According to PBEsol on HSE06 bands with spin–orbit coupling, orthorhombic MgCdSTe in Pmm2 (biaxially strained by -1.5% in the (001) plane) has a 300 K electron mobility averaged over x, y and z of 322.8 cm² V⁻¹ s⁻¹, an electron mobility at 300 K averaged over directions in the strained plane of 313.2 cm² V⁻¹ s⁻¹, a mobility of electrons along the normal to the strained plane at T = 300 K of 342.1 cm² V⁻¹ s⁻¹, an isotropically averaged hole mobility (T = 300 K) of 45.20 cm² V⁻¹ s⁻¹, an average hole mobility in the strained plane at 300 K of 58.83 cm² V⁻¹ s⁻¹ and a μh (300 K, perpendicular to the strained plane) of 17.96 cm² V⁻¹ s⁻¹.
According to PET-MAD-S 1.6 (machine-learned potential), orthorhombic SrAu2AgGe in Imm2 (remark: without LO-TO splitting) has an ω_max(Γ) of 211 cm-1.
According to SevenNet-0 (machine-learned potential), cubic RbKO in F-43m has a heat of formation of -1.0 eV atom⁻¹.
According to hybrid DFT (HSE06), Hg4Zn4Se7S in P1 has an electron effective mass of 0.08 m0.
At the HISS level, hexagonal NiVP2 in P63/mmc shows a theoretical energy gap of 0.0 eV.
According to BLYP, MgZn3Se4 in P3m1 has an electron effective mass of 0.10 m0.
According to DFT (r2SCAN), rhombohedral Cd3Mg2Se2Te3 in R3m has a ρ_calc of 4.821 g/cm3, a nearest-neighbor distance averaged over all atoms of 2.707 Å, a unit-cell parameter a of 4.491 Å, a lattice constant c of 54.82 Å and a mean distance d_avg of the 4 nearest atoms from the Mg site of 2.747 Å.
At the DFT-PBEsol level, monoclinic Cu2CdSiSTe2Se in Cm (remark: without LO-TO splitting) shows an ω_max(Γ) of 428 cm-1.